First-principles data

Cu1 Ga1 Mg1 Se3 in Cm, monoclinic
functional: PET-MAD-S 1.6 (machine-learned potential)
remark: without LO-TO splitting
highest-frequency Γ mode without LO–TO splitting: 300 cm-1

Br8 Sn1 Zr1 in P2, monoclinic
functional: rVV10
electron band mass: 1.65 m0